Calculated properties

Calculations on an isolated system of one neutral phosphorus atom and one neutral niobium atom (lowest electronic state found, head-on collision, by centre-of-mass energy) with scalar-relativistic Hartree-Fock (remark: not checked against measurements) yield a distance of closest approach r_0 at E = 1 eV of 1.883 Å, a distance of closest approach r_0 at E = 3 eV of 1.770 Å, a distance of closest approach r_0 at E = 10 eV of 1.558 Å, a distance of closest approach r_0 at E = 30 eV of 1.310 Å, a distance of closest approach r_0 at E = 100 eV of 1.034 Å and a distance of closest approach r_0 at E = 300 eV of 0.776 Å.
Calculations on an isolated pair of neutral Xe and Bi atoms (lowest electronic state found, head-on collision, by centre-of-mass energy) with scalar-relativistic LDA (remark: not checked against measurements) yield a distance of closest approach r_0 at E = 300 eV of 1.066 Å, a distance of closest approach r_0 at E = 1000 eV of 0.795 Å and a distance of closest approach r_0 at E = 3000 eV of 0.582 Å.